Computed values

LiHgBiF6 [P3]; SevenNet-0 (machine-learned potential); E_form: -2.15 eV atom⁻¹
RbNbO3 [R3m]; HSE06+BSE; binding energy of the first direct exciton: 1.050 eV; lowest bright exciton energy: 4.233 eV; n at 589 nm including e–h interaction: 2.226
BeCdO2 [I-42d], at 3 GPa; LDA; computed minimum direct energy gap: 1.477 eV
Sc2InAlN4 [Pm]; PBE0; computed electronic band gap: 3.73 eV
Zn3Al [C2/m], +2% isotropic strain within the (010) plane; HSE06 (remark: doubtful: the k-mesh, or the interpolation on it, may be too coarse); strain energy: 0.429 meV/atom; average in-plane stress (tensile positive): 0.170 GPa
Co2Si [Fm-3m]; PBEsol+SOC; magnetic moment: 0.15 μB per atom
Ge3TiO8 [Pmmm]; TASK; computed electronic band gap: 2.29 eV
Pt2P3N [P21], -4.5% uniaxial deformation along [010]; HSE06; computed electronic band gap: 0.70 eV
TaNbPt2S6Se2 [Cm]; HSE06+D3(BJ); DOS near EF (about ±0.4 eV): 0.229 states/eV per atom; alloy formation enthalpy from the Pm parent compounds NbPtS3Se and TaPtS3Se: -0.066 meV/atom
HfCu2In [Fm-3m]; r2SCAN (remark: doubtful: two programs disagree under PBEsol); resistivity ρ at 300 K: 12.8 μΩ-cm
Zr3MoC2N2 [P-6m2]; r2SCAN; volume per atom: 11.7 Å³/atom
MgZn2O3 [P3m1]; PET-OMat-S+D3(BJ) (machine-learned potential); volume per atom: 12.1 Å³/atom